Q: What does r²SCAN-D4//ωB97X-D3(BJ) give for the bimolecular gas-phase exchange Rh(CH2CHCH2)3 + SiH2I2 → Rh(CH2CHCH2)2I + SiH2ICH2CHCH2 (remark: not checked against measurements)?
A: The molar reaction enthalpy Δ_rH at T = 298 K is -6.6 kJ mol⁻¹.

Q: What does r2SCAN give for P-3m1 Pt2Al3(01-12) under a thin melt-quenched TiN layer (film areal density 44×10¹⁴ cm⁻², averaged over 2 structural models, A = 151 Å²) (remark: a learned potential made the layer)?
A: The d_Al-N (mean, added atom–substrate bonds) is 2.00 Å, the d_Al-Ti (mean, added atom–substrate bonds) is 2.99 Å and the d_Pt-Ti (mean, added atom–substrate bonds) is 2.92 Å.

Q: What does r2SCAN give for a Zn atom (bonded to 4 O; 3.72 Å from the defect) at an O vacancy (charge 0; the missing O was bonded to 1 In, 1 Ga and 2 Zn; nearest metals In at 1.5 Å, Ga at 1.8 Å, Zn at 1.8 Å, Zn at 2.8 Å and Ga at 3.7 Å) in amorphous In-Ga-Zn-O (In:Ga:Zn = 2:1:1) (remark: not checked against measurements; a learned potential made the glass; with the core hole its sign may differ)?
A: The initial-state contribution to the Zn 1s binding energy shift from the average over Zn atoms in the defect-free film is -0.46 eV and the Zn 1s binding energy shift in the initial-state approximation, relative to the same atom without the defect is 0.19 eV.

Task: estimate the PBEsol ΔSCF on r²SCAN+rVV10 geometries result for an S atom (bonded to H and C, and to Si of the surface) of intact adsorbed PhSH on surface of dried amorphous SiO2, with exposed Si atoms under strain and 1.4 free OH per square nanometre (adsorbate coverage of 0.69 per nm²) (remark: not checked against measurements; one small patch, and a learned potential made the glass; the surface is metastable, as it has a lower form).
Answer: core-level S 2p3/2 binding-energy shift (relative to S bonded to H and C in gaseous PhSH) 1.37 eV

Task: estimate the PBEsol (partly with r²SCAN force constants) + T-matrix and Boltzmann transport result for aluminum-site iron in alpha-Al2O3 (space group R-3c, #167) (q = +2, S = 3/2, without phonon–carrier scattering, n_def = 1×10²⁰ cm⁻³) (remark: the same calculation in r2SCAN missed its lab check on dopants that give free carriers; leaves out scattering by the defect's spin or reorientation).
Answer: average mass-only phonon-defect scattering rate at 2 THz 0.10 ns⁻¹, average mass-only phonon-defect scattering rate at 3 THz 0.64 ns⁻¹, average mass-only phonon-defect scattering rate at 4 THz 2.9 ns⁻¹, average mass-only phonon-defect scattering rate at 6 THz 49 ns⁻¹, average mass-only phonon-defect scattering rate at 8 THz 66 ns⁻¹ and average mass-only phonon-defect scattering rate at 12 THz 30 ns⁻¹

Q: What does detailed balance with unit sticking on optB88-vdW//rev-vdW-DF2 give for C2H6 adsorbed on Ru/Si-terminated CsCl-type RuSi(110) (remark: the same calculation in rev-vdW-DF2 missed its lab check on binding energies)?
A: The lg(k_des/s⁻¹) at T = 200 °C is 11.4, the lg(k_des/s⁻¹) at T = 300 °C is 11.8 and the lg(k_des/s⁻¹) at T = 400 °C is 12.0.

Q: What does DD-PBE0 on HSE06 geometries give for gallium-site platinum in InGaZnO4 (space group P2/m, #10) (row-ordered Ga/Zn, q = +2, S = 1/2, approximately C1 symmetry)?
A: The total net spin on gallium atoms is 0.02 electrons, the total net spin on indium atoms is 0.00 electrons, the total net spin on oxygen atoms is 0.52 electrons, the total net spin on platinum atoms is 0.45 electrons and the total net spin on zinc atoms is 0.01 electrons.

Task: estimate the B2GP-PLYP-D3(BJ)//ωB97X-D3(BJ) result for the gas-phase dissociative electron attachment e⁻ + RhCp(PMe3) → Rh(PMe3)⁻ + Cp (remark: not checked against measurements; a ground state's spin is unsure).
Answer: thermochemical threshold at 0 K 2.33 eV

Q: What does PBEsol give for the step running along the [1-10] direction on the (110) facet of MoSi2 (C11b structure, unreconstructed, one layer high, from the vicinal (1 1 -1) surface with terraces 7.8 Å wide, second lowest-energy edge termination in PBEsol at midway chemical potentials, whose least coordinated atom is Si with 5 neighbours, stoichiometric, for the Mo atom with 7 neighbours within 3.13 Å)?
A: The outward displacement from the bulk position normal to the vicinal surface is -0.09 Å, the mean signed deviation of bond lengths from their bulk values is -2.4 % and the centre of the occupied d band (ε_d − E_F) is -2.30 eV.

Task: estimate the PBEsol (partly with r²SCAN force constants) + T-matrix and Boltzmann transport result for Sb on Ga's site in zinc-blende GaAs (space group F-43m) (charge +1, 1 unpaired electron, no free-carrier scattering, 1e20 defects/cm³) (remark: the same calculation in r2SCAN missed its lab check on dopants that give free carriers; the defect's scattering is probably a little low; leaves out scattering by the defect's spin or reorientation; from a small supercell, whose images affect the defect strongly).
Answer: lattice thermal conductivity at room temperature with defect scattering from force-constant changes only 19.7 W m⁻¹ K⁻¹

Q: What does r²SCAN + T-matrix give for Ir on Al's site in wurtzite AlN (space group P63mc) (charge +2) (remark: not checked against measurements; the defect's scattering is probably a little low; a weak resonance can come from the cell's size)?
A: The resonant frequency of phonon–defect scattering is 2.3 THz.

Task: estimate the RPBE//rev-vdW-DF2 result for SiH(CH3)3* → Si(CH3)3* + H* on Ru(0001) (remark: not checked against measurements).
Answer: reaction energy at infinite separation of the adsorbed species -0.78 eV